With r2SCAN+rVV10, we obtain for Mn3CoSb5 (Cmc2_1) a heat of formation of -0.13 eV/atom.